Calculated properties

When Ti3VRu4 [Im-3m, cubic] is calculated with r²SCAN, the formation energy is -0.70 eV per atom.
We ran r²SCAN+SOC on La2NSeF [C2/m] and found that its formation energy is -2.71 eV per atom.
We ran HSE on SrCaMgP2 [Cmc21, orthorhombic] and found that its formation energy is -1.19 eV per atom.
We ran optB86b-vdW on WNb3C3 [R3m, rhombohedral] and found that its formation energy is -0.48 eV per atom.
We ran rev-vdW-DF2 on Pd2PtTe3Se3 [R3, rhombohedral] and found that its formation energy is -0.29 eV per atom.
When Hf2ZrTiN4 [Pmmm] is calculated with LDA (remark: doubtful: it includes the strain energy of another functional's geometry), the formation energy is -2.16 eV per atom.
When Lu2SbTe [P4/mmm] is calculated with r²SCAN, the formation energy is -1.29 eV per atom.
When PtGaSi [F-43m, cubic] is calculated with vdW-DF-cx, the formation energy is -0.46 eV per atom.
When BeCd3S2Se2 [R3m] is calculated with r²SCAN+rVV10 (remark: doubtful: it includes the strain energy of another functional's geometry), the formation energy is -0.77 eV per atom.
We ran GGA-PBEsol on Nb2InC [R-3m] and found that its formation energy is -0.47 eV per atom.
When Ba4TeSe3 [R-3m] is calculated with SevenNet-l3i5 (machine-learned potential), the formation energy is -2.00 eV per atom.
When Mg2CdTe3 [Cmc21, orthorhombic] is calculated with r²SCAN, the formation energy is -0.89 eV per atom.
We ran RPA@r²SCAN on KGeSb [P3m1, trigonal] and found that its formation energy is -0.29 eV per atom.
We ran HSE on K2HfCl4Br2 [I4/m, tetragonal] (remark: doubtful: it includes the strain energy of another functional's geometry) and found that its formation energy is -2.01 eV per atom.
We ran rev-vdW-DF2 on Nb3Te2 [I4/mmm] and found that its formation energy is -0.29 eV per atom.
We ran BEEF-vdW on Ca2Au3Ga [Cm, monoclinic] and found that its formation energy is -0.70 eV per atom.
When In3Ga [I4/mmm] is calculated with optB88-vdW, the formation energy is 0.03 eV per atom.
When Sn3Se3S2Te [P1, triclinic] is calculated with rVV10, the formation energy is -0.32 eV per atom.
When GaGe [Cm, monoclinic] is calculated with optPBE-vdW (remark: doubtful: it includes the strain energy of another functional's geometry), the formation energy is 0.12 eV per atom.
When CoBiSe [Pmn21] is calculated with RPA@r²SCAN, the formation energy is -0.22 eV per atom.
We ran GGA-PBEsol on Cs2O8IBr [I-4m2, tetragonal] and found that its formation energy is -0.64 eV per atom.
We ran SOGGA on HfMo3N4 [Pm-3m, cubic] and found that its formation energy is -0.71 eV per atom.
We ran WC on Li2InAlSe4 [I-4] and found that its formation energy is -0.99 eV per atom.
We ran HSE on antiperovskite La3AlN [Pm-3m] (remark: doubtful: it includes the strain energy of another functional's geometry) and found that its formation energy is -0.87 eV per atom.